DFT-PBEsol gives ZnIn2O4 [Imma] a calculated bandgap energy of 0.34 eV.
DFT-HSE06 gives monoclinic AlBN2 [Cm] (+1% biaxial strain parallel to (010), zero out-of-plane strain) a calculated lowest direct bandgap of 3.982 eV.
DFT-HSE06 gives orthorhombic Bi3AlGa2 [Pmm2] a density of states N(E) averaged over approximately E_F ± 0.4 eV of 0.050 states/eV per atom.
rev-vdW-DF2 predicts that tetragonal Al4NiCuRh6 [I4/mmm] has a total magnetic moment per atom of 0.14 μ_B/atom.
DFT-r2SCAN gives triclinic Ga3Sb2As [P-1] an ω_max(Γ) of the simulation cell of 254.9 1/cm and a mixing energy relative to GaSb and GaAs in the R-3m structure of 9.166 meV atom⁻¹.
WC gives trigonal TlGeGaF6 [P3] an electron effective mass of 0.95 m_0.
DFT-r2SCAN gives In2S3 [C2/m] a calculated bandgap energy of 1.33 eV. Experimentally, In2S3 (β, I41/amd) has a band gap of 2.1 eV (indirect).
DFT-PBEsol predicts that hexagonal IrZrGe [P-6m2] has an atomic volume of 16.4 Å³/atom.